First-principles data

Compound; Case; Functional; Remark; ZPE correction to the transition-state energy (vs. separated reactants) [eV]; ZPVE correction to the adsorption energy before reaction [eV]; ΔZPE of reaction (separated reactants → separated products) [eV]
Si(110) whose top-layer Si atoms each carry one F; "etch step (*Si)SiF3 + Br(g) → *Si• + SiBrF3(g) (Br• breaking the last Si-Si back bond; once the site has reacted with 2 F2), cell area 1.25 nm²"; r2SCAN+rVV10; without the halogen atom's spin-orbit coupling; -0.02; 0; -0.01